Simulation summary

With ωB97M-V on a saddle from the learned potential OrbMol-v2, we obtain for the gas-phase ligand exchange Ni(CH2CHCH2)Cp + Ga(CH3)3 → Ni(CH3)Cp + Ga(CH2CHCH2)(CH3)2 (remark: not checked against measurements; DFT didn't confirm this saddle) an electronic energy of the transition state for step 1 of 2 on the singlet pathway relative to the separated reactants of 32.3 kJ/mol.
With ωB97M-V//r2SCAN+rVV10, we obtain for SF$_{6}$ on F-functionalized α-cristobalite SiO$_{2}$(101) (4.9 F per nm²) (molecular adsorption, coverage 0.61 nm⁻²) (remark: not checked against measurements) an E$_{ads}$ (negative for stable adsorption) of -0.26 eV.
Calculations on the Sc_W defect 4.4 Å below the W(110) surface with rev-vdW-DF2 (remark: this method missed its lab check on pure metals) yield an E$_{f}$(Sc_W) with respect to solid Sc and W of -0.02 eV.
With PBEsol ΔSCF on HSE06 geometries, we obtain for a Si atom (bonded to 1 H at 1.48 Å and 3 O at 1.62 to 1.63 Å; 2.6 Å from the defect's centre; 2.3 Å into the amorphous SiO2 from the interface at the Ga face (0001) of GaN) at an O vacancy (charge +2; 2.5 Å into the amorphous SiO2 from the interface at the Ga face (0001) of GaN) in a stack of SiO$_{2}$/GaN (polar faces) (remark: atoms' shifts narrowly missed their lab check; one small model of the interface; a bond of the stack has broken; this charge may be bound only by the small cell; the frozen core made Si's shifts 12% too large in test molecules) a Si 2p binding energy shift with respect to the same atom without the defect of 0.29 eV, a ΔE$_{B}$^initial(Si 2p) vs. the same atom without the defect of 0.46 eV and a final-state contribution to the Si 2p core-level shift relative to the same atom without the defect of -0.17 eV.
With HSE06 on r2SCAN geometries, we obtain for interstitial Co in amorphous ZrSiO$_{4}$ (average of the lowest-energy sites of the cells) (remark: not checked against measurements; a learned potential made the glass) a (3+/2+) charge transition level above the VBM of 0.78 eV and a (2+/+) charge transition level above the VBM of 3.82 eV.
With PBEsol on r2SCAN geometries, we obtain for vacancy-assisted Ni migration in tantalum mononitride (space group #189) (substitutional on the Ta site, paired with V_Ta) (remark: not checked against measurements; activation energies built on it missed their lab check) an activation energy for migration in the [001] direction of 3.55 eV, an upper-bound migration barrier for diffusion in the (001) plane of 4.15 eV, an upper bound on the 3D migration barrier of 4.15 eV and an E$_{saddle}$,max (solute hops) − E$_{min}$ (solute–vacancy pair) of 0.96 eV.
Calculations on Al at the coincidence-site interface joining W(001) to TiN(001) (one impurity atom per 0.80 nm², near-coincidence match of 8:9 surface cells, in-plane rotation 45°, misfit accommodated by straining TiN -0.2% and -0.2%) with r2SCAN meta-GGA (remark: not checked against measurements; an idealized interface, with no sites tried inside the TiN) yield a surface segregation energy E$_{seg}$^surf relative to substitution in bulk W, solute on the W fracture surface (negative if bound) of -2.29 eV.
Calculations on a C atom (bonded to H, 2 C and Ni, and to Mo of the surface; one of 2 alike) of intact adsorbed NiCp2 on adsorbate-free Mo (110) facet (surface coverage 0.89 nm⁻²) with RPBE ΔSCF on r2SCAN+rVV10 geometries (remark: not checked against measurements; partly dissociated, with a bond stretched by over 18%; at best metastable, as a reacted form is lower) yield a XPS chemical shift of C 1s vs. C bonded to 4 H in CH$_{4}$(g) (adsorbate-free surface work function added) of -2.23 eV.